Calculations on wurtzite boron phosphide (under +4.5% shear between [1-100] and [11-20]) with DFT-PBEsol yield a hole mass (harmonic mean over directions) of 0.358 m_e, an energy relative to the unstrained cell of 12.77 meV/atom and a shear stress of 7.869 GPa.
With hybrid DFT (HSE06), we obtain for NbScCa2O6 (Fm-3m) a calculated smallest direct gap of 4.342 eV.
With DFT-PBEsol, we obtain for Na2PtC6N6 (P-31m) (+0.5% biaxial strain in the (0001) plane) a calculated band gap of 5.68 eV.
Calculations on SmKSe2 (R-3m) (under uniaxial strain of -2% in the [11-20] direction) with DFT-PBEsol yield a net moment of 1.25 μB per atom.
Calculations on carbon ditelluride (CTe2) (P42/mnm) (at p = 1.5 GPa) with B3PW91 yield a calculated smallest direct gap of 2.398 eV.
Calculations on InGeS3 (C2/m) with r2SCAN+D3(BJ) yield a volume of 22.6 Å³ per atom.
With PBEsol+D3, we obtain for Sn2CaO5 (C2/c) a calculated smallest direct gap of 1.589 eV.
Calculations on CsCl-type CoSi (Pm-3m) (spins alternating (111) planes) with DFT (r2SCAN) yield a net moment of 0.00 μB per atom.
With DFT-PBEsol, we obtain for Al6CuRu2 (C2/c) a bulk modulus of 116 GPa.
With hybrid DFT (HSE06), we obtain for Ca2GeS4 (P21/m) (on the lattice of Sr2GeS4) a mean distance to the nearest neighbour of 2.403 Å and a mean distance from the Ca site to its 6 nearest neighbours of 3.025 Å.
Calculations on Cu3Se2 (R32) (in the unit cell of Pd3Se2) with HSEsol yield a calculated band gap of 0.00 eV.
Calculations on ZnLaCa (I4mm) with SevenNet-l3i5 (machine-learned potential) yield a volume of 30.9 Å³ per atom.
With DFT (r2SCAN), we obtain for Mg2InN (R-3m) a lattice constant a of 3.213 Å, a lattice constant c of 22.76 Å, a density of 4.345 g/cm³ and a mean distance to the nearest neighbour of 2.392 Å.
Calculations on Au2NaRb3Sb2 (Pm) with DFT-PBEsol (remark: doubtful) yield a mean electronic relative permittivity of 8.571 and a long-wavelength refractive index (mean over directions) of 2.928.
With MGGAC, we obtain for CrCsTe2 (R3m) (at p = 1 GPa) a net moment of 0.75 μB per atom.
Calculations on Pb3Zn3S2Se4 (Cm) with DFT-PBEsol yield a volume of 27.8 Å³ per atom.